Computed values

Within r²SCAN, Cu on Zn's site next to interstitial Li in wurtzite ZnO (space group P63mc) (charge +1, C1 symmetry, atom: the defect's Li, with 3 O, 1 Cu and 5 Zn as neighbours) is found to have a largest wavenumber from the one-atom partial Hessian (rest of the lattice frozen) of 520 cm-1, an Einstein wavenumber along the intermediate principal axis (all other atoms fixed) of 436 cm-1 and an Einstein wavenumber along the softest principal axis (all other atoms fixed) of 376 cm-1.
a bilayer of α-In2Se3-type Al2Se3 (fourfold side down) on α-In2Se3-type Al2Se3 (fourfold side up) in AcBbA AbBcA stacking (site order: bottom to top, uppercase = anion) was studied in r²SCAN+rVV10 (remark: not checked against measurements), where its ΔE relative to AcBbA BcCaB stacking equals 64.53 meV per unit cell and its interlayer separation measured between the facing planes of atoms equals 3.986 angstrom.
Within harmonic transition-state theory on r²SCAN+rVV10//rev-vdW-DF2, Ru(acac)2(CO)2(ads) → Ru(acac)2(CO)(ads) + CO(ads) on Si-precovered Ru(0001) (12.6 Si/nm²) (1.59 nm² cell, acac: acetylacetonate) (remark: the same calculation in rev-vdW-DF2 missed its lab check on clean surfaces' barriers; the layer has a lower arrangement that the search missed; the search may have missed a lower arrangement of the layer; DFT didn't follow the whole path; may be too fast, as any rise to the separated fragments isn't counted) is found to have a log10 of the reaction probability per incident gas molecule at 300 °C of -5.3.
The reaction SrBr2* → Sr vacancy + SrBr2(g) at a top Sr atom (originally bonded to 7 F) on (111) SrF2 (surface area of 1.29 nm² per cell) was studied in HSE06-D3(BJ)//r²SCAN+rVV10 (remark: not checked against measurements; a state may be metastable), where its desorption energy (E_des) of the etch product equals 6.55 eV.
Within r²SCAN+rVV10//rev-vdW-DF2, the reaction Al(EtCp)Cl* → Al(EtCp)* + Cl* on Al-terminated NiAl(100) (remark: the same calculation in rev-vdW-DF2 missed its lab check; an adsorbate's ring lies on the surface, and has nearly left its metal) is found to have an activation energy (Ea) relative to the adsorbed reactant state of 0.41 eV.
Within RPBE on rescaled r²SCAN geometries, S trapped at a vacancy of Al in TiAl3 (space group I4/mmm) (the lowest of the inequivalent Al sites, S next to 4 Ti and 8 Al) (remark: not checked against measurements) is found to have a ZPE-uncorrected E_bind(S_i–vacancy) with attraction taken as positive of 4.16 eV and a S–vacancy binding energy (relative to interstitial S, positive for attraction, with r2SCAN ZPE correction) of 4.19 eV.
An O atom (neighbours Ga at 1.87 Å (which has 4 O), Zn at 1.95 Å (5 O), Zn at 2.12 Å (4 O), Zn at 2.15 Å (4 O)) in In-Ga-Zn oxide (amorphous, 1:3:2 metal atomic ratio) (non-defective cell, melt-quench realization 6, spectrum broadened by 1 eV, photon energies calibrated using the experimental ZnO peak) was studied in LAK with a full core hole on r²SCAN geometries (remark: such values missed their lab check; a learned potential made the glass), where its oxygen K-edge XAS onset (0.25 Mb cross-section threshold) equals 532.38 eV, its centre of gravity of the oxygen K-edge X-ray absorption spectrum over 528–548 eV equals 538.46 eV, its E_peak (O K-edge XAS, peak 1 of 2) equals 534.6 eV and its energy of the 2nd of 2 maxima in the oxygen K-edge X-ray absorption spectrum equals 545.2 eV.
Within r²SCAN, an O atom (neighbours Ga at 1.81 Å (which has 4 O), Zn at 1.97 Å (5 O), In at 2.12 Å (4 O); 3.86 Å from the defect) at interstitial H (charge -1; as H on metal; nearest metals In at 1.8 Å, In at 2.2 Å, Zn at 2.4 Å, Ga at 3.1 Å and Ga at 3.3 Å) in non-crystalline InGaZnO4 (remark: such values missed their lab check; a learned potential made the glass; usually not the lowest form at this charge; includes a lasting rearrangement of the glass) is found to have a C_Q(¹⁷O) of 5.44 MHz and a quadrupolar asymmetry parameter ηQ of 0.39.
interstitial H near the SiO2/Si0.5Ge0.5(001) interface, with the Si0.5Ge0.5 strained to Si (4.0 Å into the Si0.5Ge0.5 from interface 2, bonded to 2 Si at charge +1, bonded to 1 Si at charge -1, Fermi level at the VBM of Si0.5Ge0.5, against H2 molecules) was studied in HSE (remark: one site in one model; its depth differs with its charge; not checked against measurements), where its ΔHf (q = +1) equals 1.08 eV.
Within r²SCAN+rVV10, the band of the antisymmetric deformation of CH3 bonded to C (mixed with the antisymmetric deformation of CH3 bonded to N; scissor of CH2 bonded to C and N; 9 modes per cell) at the reacting site after the step Hf(NEtMe)4 → Hf(NEtMe)3* + NEtMe* on unpassivated Ge(100) reconstructed into asymmetric dimers with p(2×2) periodicity (in-plane cell area of 1.3 nm²) (remark: the product may have lower forms) is found to have an assigned motion's contribution to the vibrational band of 56 %.
The band of the symmetric C-H stretch of CH2 bonded to C and N (one mode per cell) at the reacting site after the step (O)2Hf(NEtMe)2* + H2O → (O)2Hf(NEtMe)(OH)* + HNEtMe (earlier: Hf(NEtMe)4 binds at O-H and loses NEtMe as HNEtMe, then the grafted group loses NEtMe as HNEtMe to another O-H) on a-SiO2 with 4.1 surface OH sites per nm² (in-plane cell area of 1.5 nm²) was studied in GGA-PBEsol (remark: such values missed their lab check in r2SCAN+rVV10; one small patch, and a learned potential made the glass; the product may have lower forms), where its vibrational frequency in the harmonic approximation equals 2892 cm-1.
Within HSE, Li_i–Al_Hf in monoclinic hafnium oxide (space group P2_1/c, monoclinic) (charge +1, spin 1/2, about C1 symmetry, nucleus: Hf with 7 O at 2.06 to 2.21 Å, 3.19 Å from the atom with the most spin) (remark: the isotropic part lacks core polarization) is found to have a ¹⁷⁷Hf HFC principal value Aii (lowest in magnitude) of -7.72 MHz, a ¹⁷⁷Hf A-tensor eigenvalue of intermediate magnitude of -8.01 MHz and a largest-magnitude principal value of the ¹⁷⁷Hf hyperfine tensor of -9.05 MHz.